Computed values

Task: estimate the ωB97X-D3(BJ) result for the transition state of the gas-phase protolysis InCp + CH3SH → In(CH3S) + CpH (singlet reaction channel).
Answer: H-C distance (forming bond) 1.48 Å and H-C Mayer bond order (forming bond) 0.37

Q: What does ωB97X-D3(BJ) give for the In(CH$_3$)$_3$ + H$_2$O$_2$ → In(CH$_3$)$_2$(OOH) + CH$_4$ protolysis transition state in the gas phase (singlet reaction channel)?
A: The H-C distance (forming bond) is 1.44 Å and the H-C Mayer bond order (forming bond) is 0.46.